- a-In–Ga–Zn–O with cation ratio In:Ga:Zn = 3:1:1, O atom (neighbours In at 2.01 Å (which has 5 O), In at 2.08 Å (6 O), In at 2.16 Å (5 O); 2.69 Å from the defect) at an O vacancy (charge +2; the missing O was bonded to 2 In and 2 Zn; nearest metals Zn at 2.2 Å, In at 2.4 Å, In at 2.5 Å, Zn at 2.7 Å and Ga at 3.4 Å): LAK with a full core hole on r2SCAN geometries (remark: such values missed their lab check; a learned potential made the glass) O K-edge onset energy relative to that of the same atom in the defect-free cell -0.43 eV, centre-of-gravity shift of the O K-edge absorption spectrum with respect to the same atom in the defect-free cell 0.00 eV
- amorphous InGaZnO4 (cooled at 270 K/ps), O atom (of a hydroxyl; neighbours Zn at 1.86 Å (which has 3 O), Zn at 1.96 Å (5 O); H at 0.983 Å; 0.98 Å from the defect) at interstitial H (charge +1; as a hydroxyl; nearest metals Zn at 2.3 Å, Zn at 2.4 Å, Ga at 2.5 Å, Ga at 2.8 Å and In at 3.2 Å): r2SCAN with half a core hole (remark: such values missed their lab check; a learned potential made the glass) O K-edge onset energy relative to that of the same atom in the defect-free cell 1.63 eV, centre-of-gravity shift of the O K-edge absorption spectrum with respect to the same atom in the defect-free cell 0.82 eV
- a-In–Ga–Zn–O with cation ratio In:Ga:Zn = 10:1:1, O atom (neighbours Ga at 1.90 Å (which has 4 O), In at 2.09 Å (5 O), In at 2.29 Å (6 O), In at 2.29 Å (4 O); 2.69 Å from the defect) at an O vacancy (charge 0; the missing O was bonded to 3 In; nearest metals In at 2.0 Å, In at 2.1 Å, In at 2.3 Å, In at 2.9 Å and Zn at 3.2 Å): r2SCAN with a full core hole (remark: such values missed their lab check; a learned potential made the glass; it may ionize in a larger cell) O K-edge onset energy relative to that of the same atom in the defect-free cell -0.76 eV, centre-of-gravity shift of the O K-edge absorption spectrum with respect to the same atom in the defect-free cell -0.24 eV
- indium gallium oxide (amorphous, 3 In per 1 Ga), O atom (neighbours In at 2.04 Å (which has 4 O), In at 2.06 Å (5 O), In at 2.09 Å (5 O); 2.54 Å from the defect) at an O vacancy (charge 0; the missing O was bonded to 2 In and 1 Ga; nearest metals Ga at 1.6 Å, In at 2.2 Å, In at 2.6 Å, Ga at 3.0 Å and In at 3.6 Å): r2SCAN with a full core hole (remark: such values missed their lab check; a learned potential made the glass) O K-edge onset energy relative to that of the same atom in the defect-free cell -0.49 eV, centre-of-gravity shift of the O K-edge absorption spectrum with respect to the same atom in the defect-free cell 0.08 eV
- indium zinc oxide (amorphous, 1 In per 1 Zn), O atom (of a hydroxyl; neighbours Zn at 2.13 Å (which has 4 O), In at 2.19 Å (6 O), In at 2.20 Å (6 O); H at 1.010 Å; 1.01 Å from the defect) at interstitial H (charge +1; as a hydroxyl; nearest metals Zn at 2.4 Å, Zn at 2.6 Å, In at 2.6 Å, In at 2.8 Å and In at 3.0 Å): r2SCAN with half a core hole (remark: such values missed their lab check; a learned potential made the glass) O K-edge onset energy relative to that of the same atom in the defect-free cell 1.61 eV, centre-of-gravity shift of the O K-edge absorption spectrum with respect to the same atom in the defect-free cell 1.67 eV
- Ga<sub>2</sub>O<sub>3</sub> with an amorphous structure, O atom (of a hydroxyl; neighbours Ga at 1.86 Å (which has 5 O), Ga at 1.95 Å (5 O); H at 0.970 Å; 0.97 Å from the defect) at interstitial H (charge +1; as a hydroxyl; nearest metals Ga at 2.3 Å, Ga at 2.3 Å, Ga at 2.8 Å, Ga at 2.8 Å and Ga at 3.2 Å): LAK with a full core hole on r2SCAN geometries (remark: such values missed their lab check; a learned potential made the glass) O K-edge onset energy relative to that of the same atom in the defect-free cell 2.65 eV, centre-of-gravity shift of the O K-edge absorption spectrum with respect to the same atom in the defect-free cell 0.99 eV
- a-In–Ga–Zn–O with cation ratio In:Ga:Zn = 1:1:4, O atom (neighbours Ga at 1.79 Å (which has 4 O), Zn at 1.93 Å (4 O), Zn at 1.94 Å (4 O); 3.59 Å from the defect) at an O vacancy (charge +2; the missing O was bonded to 1 In, 1 Ga and 2 Zn; nearest metals Ga at 2.0 Å, Zn at 2.1 Å, Zn at 2.6 Å, In at 2.7 Å and Zn at 3.2 Å): LAK with a full core hole on r2SCAN geometries (remark: such values missed their lab check; a learned potential made the glass; includes a lasting rearrangement of the glass) O K-edge onset energy relative to that of the same atom in the defect-free cell -1.04 eV, centre-of-gravity shift of the O K-edge absorption spectrum with respect to the same atom in the defect-free cell 0.18 eV
- a-In–Ga–Zn–O with cation ratio In:Ga:Zn = 2:1:2, O atom (neighbours Zn at 1.90 Å (which has 4 O), Zn at 2.05 Å (4 O), In at 2.14 Å (6 O); 2.98 Å from the defect) at an O vacancy (charge +2; the missing O was bonded to 1 In, 1 Ga and 1 Zn; nearest metals Zn at 2.3 Å, Ga at 2.7 Å, In at 3.0 Å, In at 3.1 Å and Ga at 3.4 Å): r2SCAN with half a core hole (remark: such values missed their lab check; a learned potential made the glass) O K-edge onset energy relative to that of the same atom in the defect-free cell -0.03 eV, centre-of-gravity shift of the O K-edge absorption spectrum with respect to the same atom in the defect-free cell 0.06 eV
- a-In–Ga–Zn–O with cation ratio In:Ga:Zn = 4:1:1, O atom (of a hydroxyl; neighbours In at 2.12 Å (which has 6 O), In at 2.20 Å (6 O), In at 2.38 Å (6 O); H at 0.984 Å; 0.98 Å from the defect) at interstitial H (charge +1; as a hydroxyl; nearest metals In at 2.7 Å, In at 2.7 Å, In at 2.8 Å, In at 3.0 Å and In at 3.1 Å): r2SCAN with a full core hole (remark: such values missed their lab check; a learned potential made the glass; the structure isn't a minimum in HSE06; includes a lasting rearrangement of the glass) O K-edge onset energy relative to that of the same atom in the defect-free cell 1.90 eV, centre-of-gravity shift of the O K-edge absorption spectrum with respect to the same atom in the defect-free cell 1.27 eV
- indium zinc oxide (amorphous, 1 In per 3 Zn), O atom (neighbours Zn at 1.88 Å (which has 4 O), Zn at 2.02 Å (5 O), Zn at 2.06 Å (4 O), In at 2.32 Å (4 O); 3.4 Å from the defect) at an O vacancy (charge 0; the missing O was bonded to 1 In and 3 Zn; nearest metals Zn at 1.7 Å, In at 1.9 Å, Zn at 1.9 Å, Zn at 2.2 Å and Zn at 3.0 Å): r2SCAN with a full core hole (remark: such values missed their lab check; a learned potential made the glass; it may ionize in a larger cell) O K-edge onset energy relative to that of the same atom in the defect-free cell 0.01 eV, centre-of-gravity shift of the O K-edge absorption spectrum with respect to the same atom in the defect-free cell 0.13 eV
- a-In–Ga–Zn–O with cation ratio In:Ga:Zn = 1:2:1, O atom (of a hydroxyl; neighbours Ga at 1.87 Å (which has 4 O), In at 2.21 Å (6 O), Zn at 2.30 Å (5 O); H at 0.977 Å; 0.98 Å from the defect) at interstitial H (charge +1; as a hydroxyl; nearest metals Ga at 2.4 Å, Zn at 2.7 Å, In at 2.7 Å, Ga at 2.8 Å and In at 3.0 Å): r2SCAN with a full core hole (remark: such values missed their lab check; a learned potential made the glass) O K-edge onset energy relative to that of the same atom in the defect-free cell 2.29 eV, centre-of-gravity shift of the O K-edge absorption spectrum with respect to the same atom in the defect-free cell 0.85 eV
- a-In–Ga–Zn–O with cation ratio In:Ga:Zn = 3:1:2, O atom (neighbours Zn at 1.97 Å (which has 4 O), Zn at 2.02 Å (4 O), In at 2.08 Å (5 O), Zn at 2.10 Å (5 O); 2.47 Å from the defect) at an O vacancy (charge +2; the missing O was bonded to 2 In and 2 Zn; nearest metals Zn at 2.1 Å, In at 2.4 Å, In at 2.5 Å, Zn at 2.5 Å and In at 3.2 Å): LAK with a full core hole on r2SCAN geometries (remark: such values missed their lab check; a learned potential made the glass) O K-edge onset energy relative to that of the same atom in the defect-free cell 0.15 eV, centre-of-gravity shift of the O K-edge absorption spectrum with respect to the same atom in the defect-free cell -0.09 eV